Computed values

Within HSE06 ΔSCF on r2SCAN+rVV10 geometries, an F atom (bonded to Si) of intact adsorbed SiF4 on bare monoclinic HfO2(001) (coverage 0.95 per nm²) (remark: its lab check passed, but had no case like this; the surface is metastable, as it has a lower form; at best metastable, as a reacted form is lower; a bond of the surface opens) is found to have a BE(F 1s) relative to E_vac of the surface prior to adsorption (single-line experimental calibration) of 692.77 eV.